diamond cubic silicon (Fd-3m) / DFT-PBE / ΔE$_{f}$: 0.0 eV per atom
lutetium oxysulfide (P-3m1) / hybrid DFT (HSE06) / ΔE$_{f}$: -3.3 eV per atom
CuNiO$_{2}$ (P6$_{3}$/mmc) / DFT (r2SCAN) / ΔE$_{f}$: -0.9 eV per atom
K$_{2}$AgCuF$_{6}$ (P2$_{1}$/m) / DFT (r2SCAN) / ΔE$_{f}$: -2.2 eV per atom
ScNi2Sn (P63/mmc) / DFT-PBE / ΔE$_{f}$: -0.5 eV per atom
CeCoF$_{6}$ (R-3) / r2SCAN+U / ΔE$_{f}$: -3.3 eV per atom
La$_{5}$Sb$_{3}$As (P6$_{3}$/mcm) / DFT (LDA) / ΔE$_{f}$: -1.2 eV per atom
K$_{2}$GeSe$_{3}$ (P-1) / hybrid DFT (HSE06) / ΔE$_{f}$: -1.0 eV per atom
CdZn$_{2}$Se$_{3}$ (Cc), non-spin-polarized / r2SCAN+rVV10 / ΔE$_{f}$: -0.8 eV per atom
PdBe2 (P63/mmc) / DFT (r2SCAN) / ΔE$_{f}$: -0.4 eV per atom
IrTeI (P4$_{2}$/mmc) / rev-vdW-DF2 / ΔE$_{f}$: -0.1 eV per atom
ReCoB (Pnma), non-spin-polarized / DFT (r2SCAN) / ΔE$_{f}$: -0.2 eV per atom
Mn$_{2}$OsPdSb$_{2}$ (P-4m2) / DFT-PBE / ΔE$_{f}$: 0.0 eV per atom
TaReTe$_{4}$ (Pmma) / r2SCAN+rVV10 / ΔE$_{f}$: -0.2 eV per atom
NaMgI3 (C2/c) / DFT (r2SCAN) / ΔE$_{f}$: -1.3 eV per atom
magnesium hydride (Pmmm) / DFT (r2SCAN) / ΔE$_{f}$: -0.1 eV per atom [experiment: MgH2 (P42/mnm): formation enthalpy -0.263 eV/atom (298 K)]